r²SCAN+rVV10 run on one Ni atom on free-standing graphene with a single C vacancy under 6% biaxial tensile strain, at the transition state for passing through (remark: the saddle is unconfirmed) finished: distance from the sheet's mid-plane = 0.00 Å, Ni Bader charge = 0.61 e, Hirshfeld atomic spin moment, Ni = 0.52 μ_B, M_tot = 2 μ_B, minimum Ni–C distance = 1.78 Å, sheet distortion energy (E_dist) = 0.18 eV
r²SCAN+rVV10 run on single Re atom on free-standing monolayer 1H-MoS2 with a single Mo vacancy, where it lands (remark: this method missed its lab check) finished: distance from the sheet's mid-plane = 0.00 Å
r²SCAN+rVV10 run on one Ti adatom on freestanding monolayer h-BN with a single V_B, in-plane lattice expanded by 2% biaxially, at the transition state for passing through finished: distance from the sheet's mid-plane = 0.05 Å, Ti Bader charge = 1.68 e, Hirshfeld atomic spin moment, Ti = 0.88 μ_B, M_tot = 1 μ_B, minimum Ti–N distance = 1.82 Å, sheet distortion energy (E_dist) = 0.83 eV
r²SCAN+rVV10 run on one Mn atom on an ideal, vacancy-free InSe ML membrane (freestanding), at the transition state for passing through (remark: the top is a crossing of two electronic states) finished: distance from the sheet's mid-plane = 1.42 Å, Mn Bader charge = 0.68 e, minimum Mn–Se distance = 2.44 Å, minimum Mn–In distance = 2.57 Å, sheet distortion energy (E_dist) = 2.15 eV